Q: What does GGA-PBE give for trigonal HfTiNbN3 (space group P3m1, No. 156) (-2.4% biaxial strain in (0001), no Poisson relaxation)?
A: The near-Fermi-level density of states (DOS, window half-width ≈ 0.2 eV) is 0.393 states/eV per atom, the strain energy Es is 25.82 meV per atom and the mean in-plane stress (negative in compression) is -16.52 GPa.

Task: estimate the optB88-vdW result for tetragonal Sr2NbTiO6 (space group P4/mmm, No. 123) (+1.5% [110]/[001] shear strain).
Answer: near-Fermi-level density of states (DOS, window half-width ≈ 0.2 eV) 0.201 states/eV per atom, strain energy Es 0.820 meV per atom and shearing stress 1.356 GPa

Q: What does GGA-PBEsol give for monoclinic Pt4Pd (space group C2/m, No. 12) (+1% (001) biaxial strain)?
A: The near-Fermi-level density of states (DOS, window half-width ≈ 0.2 eV) is 1.816 states/eV per atom, the strain energy Es is 2.527 meV per atom and the mean in-plane stress (negative in compression) is 2.708 GPa.

Q: What does DFT-LDA give for AgCu3Co2Sn2 (space group Amm2)?
A: The near-Fermi-level density of states (DOS, window half-width ≈ 0.2 eV) is 0.753 states/eV per atom, the spin polarization near the Fermi level is -15.56 % and the largest single-site spin moment (m_max) is 0.384 μB.

Task: estimate the rVV10 result for AlBAs2 (space group P-3m1).
Answer: near-Fermi-level density of states (DOS, window half-width ≈ 0.2 eV) 0.376 states/eV per atom

Task: estimate the PBE+D3(BJ) result for hexagonal MoVS4 (space group P-6m2, No. 187).
Answer: near-Fermi-level density of states (DOS, window half-width ≈ 0.2 eV) 0.315 states/eV per atom, spin polarization near the Fermi level -36.60 % and largest single-site spin moment (m_max) 0.606 μB

Task: estimate the GGA-PBE result for HfTiC2 (space group P4/mmm).
Answer: near-Fermi-level density of states (DOS, window half-width ≈ 0.2 eV) 0.143 states/eV per atom, G_Hill 184.4 GPa, aggregate Young's modulus Y (VRH) 443.3 GPa, single-crystal elastic constant C11 491.5 GPa, single-crystal elastic constant C12 136.6 GPa and single-crystal elastic constant C13 113.5 GPa

Q: What does GGA-PBE give for tetragonal LaMn2Ge2C (space group P4/mmm, No. 123)?
A: The near-Fermi-level density of states (DOS, window half-width ≈ 0.2 eV) is 0.660 states/eV per atom, the spin polarization near the Fermi level is -9.02 % and the largest single-site spin moment (m_max) is 0.649 μB.